OH-functionalized Si(100)-(2×1) with one OH/H pair on each dimer, identically oriented throughout the row, reaction O-H* + O-SiH3* → (O)2SiH2* + H2 (later ligand exchange; following O-H* + SiH3(NiPr2) → O-SiH3* + HNiPr2; the grafted Si is bonded to one O of the surface), cell area 1.18 nm² | HSE06-D3(BJ)//r2SCAN+rVV10 with a ωB97M-V cluster correction (remark: not checked against measurements; may be largely strain) | reaction energy to the separated products -0.57 eV | reaction energy to the adsorbed products, before desorption -0.63 eV | desorption energy of the gas-phase product 0.05 eV
monoclinic HfO<sub>2</sub> [P2<sub>1</sub>/c, No. 14], Sn<sub>Hf</sub>–W<sub>Hf</sub>, charge -2, spin 1, about C1 symmetry, nucleus: Hf with 7 O at 2.06 to 2.26 Å, 3.39 Å from the atom with the most spin | HSE06 (remark: hardly checked against measurements for such a metal; the isotropic part lacks core polarization) | ¹⁷⁷Hf isotropic hyperfine parameter a<sub>iso</sub> 6.82 MHz | ¹⁷⁷Hf anisotropic hyperfine parameter b (A∥ = a + 2b) -0.22 MHz
CuAl<sub>2</sub> [I4/mcm, No. 140], freestanding 1.35-nm-diameter nanowire oriented along the [100] direction, longitudinal transport at 300 K, one 60-atom Al<sub>40</sub>Cu<sub>20</sub> unit per period | RPBE on rescaled r2SCAN geometries (remark: not checked against measurements; partly reconstructed from the ideal cut) | Sharvin conductance 7.38 G₀ | conductance per unit cross-section in the ballistic limit 0.382 ×10¹⁵ S/m² | ballistic conductance per unit area relative to bulk 0.406 | σ/σ<sub>bulk</sub> in the constant relaxation time approximation with τ = τ<sub>bulk</sub> 0.155
Sn diffusion along the Ru(0001)/Ti-terminated TiN(111) coincidence interface, 16:13 supercell match, relative rotation 13.9°, with the strain (0.3% and 0.3%) applied to TiN | PBEsol (remark: the same calculation in r2SCAN missed its lab check; an idealized interface) | energy of substitutional Sn relative to the lowest-energy Sn configuration there 0.00 eV | energy of the Sn_Ru–V_Ru pair relative to the most stable Sn state there 1.46 eV
m-ZrO<sub>2</sub>, Nb<sub>Zr</sub>–Si<sub>Zr</sub>, charge 0, spin 1/2, about C1 symmetry, nucleus: Zr with 7 O at 2.03 to 2.36 Å, 3.5 Å from the atom with the most spin | HSE06 (remark: not checked against measurements) | quadrupolar coupling constant of ⁹¹Zr -52.1 MHz | quadrupole asymmetry parameter 0.67
N<sub>2</sub>O adsorbed on the Ir(111) surface precovered with 2.9 × 10^14 PF<sub>3</sub>/cm², supercell area of 1.03 nm² | rev-vdW-DF2 | shortest N–Ir bond length between adsorbate and surface 1.99 Å | shortest O–Ir bond length between adsorbate and surface 2.06 Å | r(N–N) within the adsorbate 1.21 Å | N–O bond length in the adsorbate 1.36 Å
a stack of WS2, MoS2 and WS2 (bottom to top) in AbA BcB CbC stacking, sites lettered from the bottom, anions in capitals, strained to a common lattice | optB86b-vdW (remark: not checked against measurements; this method probably binds layers somewhat too strongly) | per-interface interlayer cohesive energy 25.27 meV Å⁻²
GaP, Rh<sub>Ga</sub> defect, total magnetic moment 0 μB for q = +2 and 1 μB for q = +1 | r2SCAN (remark: one charge would lose its carrier to a band; such values missed their lab check) | 0 K emission peak width (FWHM) for capture of a CBM electron by the +2 charge state 0.15 eV
a regular Si-Si bond with added H and OH near the interface of SiO2 on Si0.5Ge0.5(001) strained to Si, 1.6 Å into the Si0.5Ge0.5 from interface 1 | HSE06 (remark: one site in one model; one charge is only metastable; a lower structure may be missing; its rebonding leaves an atom further out short of a bond; its depth differs with its charge; this method missed its lab check) | defect transition level (+2/+1) above E<sub>V</sub> of Si<sub>0.5</sub>Ge<sub>0.5</sub> -0.43 eV | defect transition level (+1/0) above E<sub>V</sub> of Si<sub>0.5</sub>Ge<sub>0.5</sub> -0.64 eV
the reaction H2* → 2 H* on Ni/Si-terminated NiSi(111) precovered with 6.9 Cl per nm², 1.16 nm² cell | rev-vdW-DF2 (remark: this method missed its lab check on clean surfaces' barriers; the layer rearranges into a higher form than its reference, and a lower one may exist; DFT didn't follow the whole path) | reverse activation energy relative to the separately adsorbed products 0.45 eV
transition state of the gas-phase ligand exchange Ru(CH3)Cp(CO)2 + AlCl3 → Ru(CH3)Cl(CO)2 + AlCpCl2, step 1 of the 2-step singlet mechanism | ωB97X-D3(BJ) | imaginary frequency magnitude 125 cm^-1 | Hirshfeld fragment charge (first reactant) 0.29 e
Al substituting for Si at the Σ3 (112)[1-10] symmetric tilt grain boundary of fluorite CoSi<sub>2</sub>, number of solute atoms per unit GB area = 0.96 nm⁻² | PBEsol (remark: not checked against measurements) | minimum E<sub>seg</sub> with respect to an equivalent bulk CoSi<sub>2</sub> site (negative if bound) -0.49 eV